First-principles data

At the r2SCAN level, a Ga atom (bonded to 4 O at 1.83 to 1.90 Å) in amorphous InGaZnO4 of low density (5.24 g/cm³) (defect-free, quenched sample 8) (remark: such values missed their lab check; a learned potential made the glass; the sign means little, as η is near 1) shows a ⁷¹Ga quadrupole coupling constant (C_Q) of -13.9 MHz and a η (EFG) of 0.93.